Computed values

Within PET-MAD-S 1.6 (machine-learned potential), SiGa [I-4m2] is found to have an energy of formation of 0.4 eV per atom.
Within RPBE, MgZnO$_2$ [Cm] (ordering with Cm symmetry, 44% of pairs unlike) is found to have an energy of formation of -2.0 eV per atom.